We ran LDA on intermetallic TiNi3Zn2 (space group P4/mmm) (remark: doubtful: it includes the strain energy of another functional's geometry) and found that its enthalpy of formation is -0.35 eV per atom.

We ran r2SCAN on Ni5PdTe6Se2 (space group R3m) and found that its enthalpy of formation is -0.26 eV per atom.

When PoSe (space group P4/mmm) is calculated with MS-B86bl (remark: doubtful: the cell and its end members may not have kept one structure), the ΔH_mix from the Pm-3m end members Po and Se is -52.88 meV atom⁻¹.

When yttrium palladium arsenide (Y2PdAs2) (space group P6_3mc) is calculated with PBEsol (remark: without LO-TO splitting), the ω_max(Γ) is 229 1/cm.

When intermetallic Mg2RhGa (space group P6_3/mmc) is calculated with PBEsol, the average DOS within approximately ±0.4 eV of the Fermi level is 0.519 states/eV per atom.

When the (111) surface of La6In2N (space group Fm-3m) (11.6 Å film) is calculated with r2SCAN+SOC, the specific surface energy is 0.80 J/m2.

When cesium lithium iron chloride (Cs2LiFeCl6) (space group Fm-3m) is calculated with r2SCAN (remark: not the ground state), the cell volume per atom is 26.1 Å3/atom.

When intermetallic Mg3Y3Au2Cu(10-10) (space group P-62m) (d_slab = 19.6 Å) is calculated with r2SCAN, the work function is 3.24 eV.